DFT results

| Formula | Space group | Case | Functional | Remark | Substitution energy E_sub [eV] |
|---|---|---|---|---|---|
| tetragonal intermetallic Ru2Al3 | I4/mmm, No. 139 | substitutional Au impurity at the Ru site, substituted fraction x = 1/18 | r2SCAN+SOC | doubtful: it includes the strain energy of another functional's geometry | 0.6 |
| tetragonal La4Si2Sb | I-42d, No. 122 | substitutional Bi impurity at the Si site, substituted fraction x = 1/8 | r²SCAN | - | -0.8 |
| tetragonal Be2SnGeP4 | I-4, No. 82 | substitutional Pb impurity at the Ge site, substituted fraction x = 1/4 | PET-MAD-S 1.6 (machine-learned potential) | - | 1.0 |
| WRh3 | P63/mmc | V substituting for W, 1 in 6 | HSE | - | -0.6 |
| orthorhombic tantalum tungsten nitride TaW3N4 | Pmm2, No. 25 | substitutional Sn impurity at the W site (site 2 of 3), substituted fraction x = 1/12 | MACE-MPA-0 (machine-learned potential) | - | 3.8 |
| Hf3Ge2 | P4/mbm | Sr substituting for Hf (4-fold site), 1 in 18 | GGA-PBEsol | - | 2.9 |
| Ba2SrPd4Bi3 | C222 | Pb substituting for Bi (5-fold site), 1 in 9 | r²SCAN | - | 0.3 |
| InAl4P3Sb2 | Cm | C substituting for P (site 3 of 3), 1 in 9 | SCAN | doubtful: it includes the strain energy of another functional's geometry | 2.2 |
| K2Li3I5 | C2/m | Mg substituting for Li (4-fold site), 1 in 9 | r²SCAN | - | 2.5 |
| cubic intermetallic VRh3 | Pm-3m, No. 221 | substitutional Co impurity at the vanadium site, substituted fraction x = 1/8 | GGA-PBEsol | - | 1.9 |
| monoclinic titanium sulfide TiS3 | P2_1/m, No. 11 | substitutional Lu impurity at the Ti site, substituted fraction x = 1/8 | vdW-DF2 | doubtful: it includes the strain energy of another functional's geometry | -0.5 |
| tetragonal indium gallium aluminum arsenide In2Ga3AlAs6 | P-4m2, No. 115 | substitutional Sn impurity at the Ga site (site 2 of 2), substituted fraction x = 1/6 | SCAN+rVV10 | doubtful: it includes the strain energy of another functional's geometry | 1.3 |
| tetragonal hafnium silicide Hf8Si | I4/mmm, No. 139 | substitutional Zr impurity at the Hf site (next to 10 Hf and 2 Si), substituted fraction x = 1/24 | optB86b-vdW | doubtful: it includes the strain energy of another functional's geometry | -0.1 |
| orthorhombic intermetallic Sr2Pt3AuGa4 | C222, No. 21 | substitutional Al impurity at the Ga site (site 1 of 3), substituted fraction x = 1/12 | r²SCAN | - | -0.3 |
| monoclinic CuAlSSe | Cc, No. 9 | substitutional P impurity at the S site, substituted fraction x = 1/10 | TM | doubtful: it includes the strain energy of another functional's geometry | 1.8 |
| monoclinic VMo3Ge5Si3 | Pm, No. 6 | substitutional Al impurity at the Ge site (site 1 of 5), substituted fraction x = 1/10 | r2SCAN+SOC | doubtful: it includes the strain energy of another functional's geometry | 0.1 |